Simulation summary

chalcopyrite silver gallium sulfide, (110)-oriented surface, 8.2 Å film | PBE+D3(BJ) | ionization potential: 5.96 eV